Computed values

compound  system  method  remark  E(+2/0) − EV(β-Ga2O3) [eV]
single O vacancy in the near-interface region of an amorphous SiO2/(-201)-oriented β-Ga2O3 structure  site with 4 Ga nearest neighbours, 6.1 Å into β-Ga2O3 from interface 2  r2SCAN meta-GGA  one site in one model; not converged with the cell's size; an unsure charge correction; the same calculation in HSE06 missed its lab check  2.17